DFT results

SrSbAs(100) slab [P21/m], outermost layer Sr, subsurface Sb by r2SCAN+rVV10 -> work function φ 2.7 eV
RhSbO4(101) slab [I41md], outermost layer Sb, subsurface O by r²SCAN -> work function φ 4.5 eV
Y4PtGa3(001) slab [Imm2], outermost layer Y, subsurface Ga by r²SCAN -> work function φ 2.9 eV
La6SiSe2S3 [C2/m], (001) surface, ending in La over S by r2SCAN+rVV10 -> work function φ 2.7 eV
La2MgPt4Si3 [P-4m2], (100) surface, ending in LaMgPt2Si over LaPt2Si2 by r²SCAN -> work function φ 3.8 eV
Ta6CN2(0001) slab [P-31m], outermost layer half a layer of N, subsurface 3 Ta by r²SCAN -> work function φ 4.8 eV
Sc3CuO(010) slab [Cmcm], outermost layer Sc, subsurface 2 O by r²SCAN -> work function φ 2.7 eV
Sc4PdAg3(100) slab [P4/mmm], outermost layer PdAg (out of PdAg3), subsurface 4 Sc by r²SCAN -> work function φ 3.9 eV
Ni5Pt [C2/m], (110) surface, ending in Ni over Ni, Ni and Pt by r²SCAN -> work function φ 4.4 eV
Ca2RhCuIn(011) slab [Imm2], outermost layer Ca, subsurface Rh by r²SCAN -> work function φ 3.1 eV
LaMg11Ag(001) slab [C2/m], outermost layer 2 Mg, subsurface 2 Mg and MgAg by r²SCAN -> work function φ 3.5 eV
Co2CrGa Heusler alloy(111) slab, outermost layer half a layer of Co, subsurface Cr by r²SCAN -> work function φ 4.1 eV
YNb2Al4(110) slab [I4/mmm], outermost layer YAl2, subsurface Al by r²SCAN -> work function φ 4.1 eV
Sc3Se2S [Immm], (010) surface, ending in Sc3Se2S over Sc3Se2S by r²SCAN -> work function φ 2.9 eV
Y2ScMgO(110) slab [P4/mmm], outermost layer ScMgO, subsurface 2 Y by r²SCAN -> work function φ 3.0 eV
BiGe4Te5(001) slab [Immm], outermost layer half a layer of BiTe, subsurface Ge by r2SCAN+rVV10 -> work function φ 4.0 eV
ScTaN2(10-11) slab [P63/mmc], outermost layer N, subsurface Sc by r²SCAN -> work function φ 3.4 eV
LaMgPt(0001) slab [P-62m], outermost layer Mg3Pt2, subsurface La3Pt by r²SCAN -> work function φ 3.5 eV
Sr5Ge3(001) slab [I4/mcm], outermost layer 2 Sr, subsurface SrGe2 by r²SCAN -> work function φ 2.9 eV
NbCo2B(011) slab [P21/c], outermost layer B, subsurface Co by r²SCAN -> work function φ 4.5 eV
Y5ScMg4 [P4/mmm], (001) surface, ending in Y over Mg, Y, Mg and Y by r²SCAN -> work function φ 3.0 eV
NdNiGa2 [Cmmm], (131) surface, ending in Ni over Ga by r²SCAN -> work function φ 3.8 eV
Cu3SnF8 [C222], (110) surface, ending in half a plane of Cu over F by r²SCAN -> work function φ 5.4 eV
TmCo3B2 [P6/mmm], (0001) surface, ending in half a plane of Co over TmB2 by r²SCAN -> work function φ 4.1 eV
ordered Hf0.25Ti0.75C(110) slab [Pm-3m], outermost layer half a layer of Ti2C2, subsurface HfTiC2 by r²SCAN -> work function φ 4.3 eV
La2AgSn2(001) slab [C2/m], outermost layer La, subsurface Sn by r²SCAN -> work function φ 3.1 eV
Yb2Ru2O7 (ytterbium ruthenate) [Fd-3m], (110) facet, outermost layer half a layer of O, subsurface YbRuO3 by r²SCAN -> work function φ 5.7 eV
Sc16O15(10-11) slab [R-3m], outermost layer 4 Sc, subsurface 4 O, 4 Sc, 4 O, 4 Sc and 4 O by r²SCAN -> work function φ 3.2 eV
PtSi3P2(20-3) slab [P1], outermost layer SiP, subsurface PtSi2P by r²SCAN -> work function φ 5.0 eV
La3Al4Ge6 [P-3m1], (10-10) surface, ending in half a plane of La over Al2Ge3 by r²SCAN -> work function φ 2.8 eV
Al [Fm-3m], (110) surface, ending in half a plane of Al over Al by r²SCAN -> work function φ 4.0 eV [experiment: work function = 4.06 eV (fcc, (110) face)]
CaYPt4Si4 [P4mm], (101) surface, ending in Ca (out of CaY) over PtSi by r²SCAN -> work function φ 3.3 eV